crystal, symmetry, method, volume [Å³/atom]
AgLiNbO6Ta, R3, SCAN, 11.6